Computed values

Within a test of r2SCAN+rVV10's magnetic order (no splitting calculated), Cs2RhOCl5 (Cmcm) is found to have a mean altermagnetic splitting in HSE06 of 0.000 eV.

F6 Li1 Pd2 (P42nm) was studied in a study of an altermagnet's splitting in HSE06 (with r2SCAN's k-mesh correction) (remark: from a coarse k-mesh), where its mean altermagnetic splitting in HSE06 equals 0.036 eV.